DFT results

1. Sn2RhNiLa (P4/nmm): r2SCAN NN Ni–Sn separation 2.56 Å, NN Rh–Sn separation 2.60 Å, NN La–Ni separation 3.35 Å
2. MgNiRh4Ga2 (P4/mmm): r2SCAN NN Ni–Rh separation 2.56 Å, NN Rh–Ga separation 2.56 Å, NN Mg–Rh separation 2.62 Å
3. InYCa (P6_3/mmc): r2SCAN NN Y–In separation 3.12 Å, shortest Ca–Ca bond length 3.45 Å
4. C2H2Cl2N2PbS2 (P2_12_12_1): r2SCAN+rVV10 NN N–H separation 1.02 Å, NN C–H separation 1.08 Å, NN C–N separation 1.29 Å, NN C–S separation 1.68 Å, NN H–Cl separation 2.42 Å, NN Pb–Cl separation 2.86 Å
5. LiBiZnO4 (Imma): r2SCAN NN Li–O separation 2.04 Å, NN Bi–O separation 2.05 Å, NN Zn–O separation 2.11 Å
6. Mo2TaTe6 (C2/m): r2SCAN+rVV10 NN Mo–Te separation 2.62 Å, NN Ta–Te separation 2.82 Å
7. Al4PtNi15 (P4/mmm): r2SCAN NN Ni–Al separation 2.48 Å, shortest Ni–Ni bond length 2.49 Å, NN Ni–Pt separation 2.51 Å
8. LaY2InN (P4/mmm): r2SCAN NN Y–N separation 2.43 Å, NN La–N separation 2.54 Å, NN La–In separation 3.44 Å
9. AuCuRhY (Pmmm): r2SCAN NN Cu–Au separation 2.79 Å, NN Y–Rh separation 2.79 Å
10. Mg2Co2In (Immm): r2SCAN shortest Co–Co bond length 2.33 Å, NN Co–In separation 2.57 Å, NN Mg–Co separation 2.73 Å
11. Li3Sb11S18 (P1): r2SCAN+rVV10 NN Li–S separation 2.43 Å, NN Sb–S separation 2.43 Å
12. ScSrLiBr6 (P-31c): r2SCAN+rVV10 NN Sc–Br separation 2.65 Å, NN Li–Br separation 2.70 Å, NN Sr–Br separation 3.04 Å
13. Sn5RaBr12 (C2/m): r2SCAN+rVV10 NN Sn–Br separation 2.98 Å, NN Ra–Br separation 3.28 Å
14. Ga3CuPd4Sr2 (P-4m2): r2SCAN NN Pd–Ga separation 2.51 Å, NN Pd–Cu separation 2.55 Å, NN Sr–Pd separation 3.33 Å
15. AgBaSb (R3m): r2SCAN+rVV10 NN Ag–Sb separation 2.79 Å, NN Ba–Ag separation 3.10 Å
16. PuNp6N12 (R-3): r2SCAN NN Np–N separation 2.15 Å, NN Pu–N separation 2.19 Å